{"compound": "B6NP4As", "space_group": "#156", "method": "HSE06", "energy of formation [eV/atom]": -0.26}